Calculated properties

Formula  Space group  Theory  Lowest optical phonon at the zone centre (negative if imaginary) [cm⁻¹]  Mean electronic relative permittivity  Long-wavelength refractive index (mean over directions)  Birefringence (extraordinary less ordinary index)
AgSnGaF6  P312, #149  PBEsol  -32.95  3.158  1.777  -0.019